Na2InYI6 (R3, #146) | DFT-r2SCAN (remark: doubtful) | orientationally averaged effective hole mass (harmonic average) 3.387 m0
Zn4GeSe5 (I4, #79) | DFT-PBEsol | orientationally averaged effective hole mass (harmonic average) 0.484 m0 | Hill shear modulus 31.41 GPa | Young's modulus E in the Hill approximation 81.05 GPa | C11 137.3 GPa | C12 55.02 GPa